First-principles data

Crystal & Symmetry & System & Method & Remark & Result & measured \\
\hline
Ti3VO8 & Cmmm & neutral Ti vacancy (site 1 of 2), 24-atom cell & PBEsol & - & mean outward displacement of first-shell atoms from the defect site 0.143 Å; maximum host-atom displacement 0.298 Å & - \\
InAlN2 & Cm, monoclinic & - & PBE0@PBE & - & calculated width of the largest electronic gap close to EF 2.963 eV; calculated energy gap between occupied and unoccupied states 2.963 eV & Al0.5In0.5N (alloy, wurtzite, P63mc): optical gap 2.56 eV (film, sputtered on sapphire, degenerate n-type 10^20-10^21 cm-3, Burstein-Moss shifted) \\
bromellite (BeO) & - & (11-20) surface plane, 10.8 Å slab & SCAN & - & calculated direct band gap 6.818 eV & bulk BeO (wurtzite, P63mc): band gap 10.5 eV (approximate value) \\
CuAl2-type AgIn2(1 0 1) surface & - & 4.4 Å slab & PW91 & doubtful & near-Fermi-level density of states (DOS, window half-width ≈ 0.2 eV) 0.563 states/eV per atom & - \\
wurtzite CdSe & P63mc & - & MS2 & doubtful: it includes the strain energy of another functional's geometry & ΔHf -0.57 eV atom⁻¹ & formation enthalpy -136 kJ/mol (α (hexagonal), 298 K) \\
cubic perovskite BaZrO3 & - & substitutional Fe on the Zr site (Fe_Zr), doped with 25% iron & PBE+U & - & total spin magnetic moment of the cell 4 Bohr magnetons; max. atomic spin moment ms 3.950 Bohr magnetons & - \\
BaSrBiCl(1 1 0) surface & P4/mmm, tetragonal & 9.9 Å slab & HSE06 & - & calculated band gap 0.92 eV & - \\
phenacite-type Ge3N4(0001) surface & - & 6.2 Å slab & PBE & - & average nearest-neighbor distance ⟨dNN⟩ 1.797 Å; slab thickness d between the centres of the outermost atoms 5.286 Å; minimum interatomic distance 1.744 Å & - \\
CuGaAl(1 1 0) surface & F-43m, cubic & 8.1 Å slab & PBEsol & - & average nearest-neighbor distance ⟨dNN⟩ 2.492 Å; slab thickness d between the centres of the outermost atoms 6.313 Å; minimum interatomic distance 2.478 Å & - \\
SrZrO3 & Pnma & (100) surface, 11.6 Å film & PW91 & - & electron affinity (EA) 2.01 eV & - \\
wurtzite MgO(11-20) surface & P63mc, hexagonal & 16.5 Å slab & r2SCAN & - & average nearest-neighbor distance ⟨dNN⟩ 1.949 Å; slab thickness d between the centres of the outermost atoms 14.74 Å; minimum interatomic distance 1.896 Å & - \\
β-Ga2O3(1 0 0) surface & - & 17.9 Å slab & optB86b-vdW & doubtful: it includes the strain energy of another functional's geometry & surface energy σ 0.77 J/m^2 & - \\
fluorite-type CoSi2 & Fm-3m, cubic & neutral Co vacancy (V_Co), 24 atoms per supercell & PBE & - & near-Fermi-level density of states (DOS, window half-width ≈ 0.4 eV) 0.341 states/eV per atom & - \\
FeNbTe3 & P21/m, monoclinic & two-dimensional crystal, 2 ML & LDA & - & near-Fermi-level density of states (DOS, window half-width ≈ 0.2 eV) 0.456 states/eV per atom; degree of spin polarisation around EF 10.63 %; max. atomic spin moment ms 1.938 Bohr magnetons & - \\
WHfSTe3 & - & substitutional Ta on the Hf site (Ta_Hf) in a sheet, doped with 25% tantalum & PBE & doubtful & workfunction 4.82 eV & - \\
LuNi2B2C(1 0 0) surface & I4/mmm, tetragonal & 7.0 Å slab & PBE & - & surface energy σ 2.22 J/m^2 & - \\
TiNiGe(1 0 0) surface & Pnma, orthorhombic & 12.4 Å slab & MS2 & - & workfunction 2.91 eV & - \\
Fe2O3 & R-3c & (0001) surface, 8.9 Å film & PBE & - & average nearest-neighbor distance ⟨dNN⟩ 1.873 Å; slab thickness d between the centres of the outermost atoms 7.866 Å; minimum interatomic distance 1.812 Å & - \\
Co & - & thin (0001)-oriented layer, ~10 Å thick, outermost Co replaced by Ir & PBEsol & - & total magnetic moment per atom 1.12 μ_B/atom & - \\
Bi4SeTe5 & P2/m, monoclinic & - & HSE06 & - & calculated direct band gap 0.551 eV & - \\
NbNi2Al(1 1 0) surface & Fm-3m, cubic & 4.2 Å slab & PBEsol & - & surface energy σ 2.15 J/m^2 & - \\
GeSi6C6Sn & Cm, monoclinic & - & PBE & - & cell length a 5.586 Å; lattice parameter b 3.225 Å; c 19.44 Å & - \\
ilmenite-type LiTaO3 & R-3 & W substituting for Ta, 25% W & r2SCAN & - & total spin magnetic moment of the cell 1 Bohr magnetons; max. atomic spin moment ms 0.655 Bohr magnetons & - \\
Cr3Se4 & C2/m, monoclinic & - & PBEsol & - & atomic volume 18.6 Å³ per atom & - \\